crystal & space group & system & theory & computed band-gap energy [eV] \\
\hline
cubic tungsten germanide (W3Ge) & Pm-3n & - & HSE06 & 0.0 \\
Sr2TaO4 & I4/mmm & +3% uniaxial strain along [100] & HSE06 & 0.0 \\